Computed values

HF reaction at H2Si in the hydrogen-capped cyclic Si3O3 cluster; CCSD(T) (Psi4, jul-cc-pV(D+d)Z); barrier 0.673 eV
the reaction of HF and H2O with F3Si-OSiF3; CCSD(T) (Psi4, jul-cc-pV(D+d)Z); barrier -0.173 eV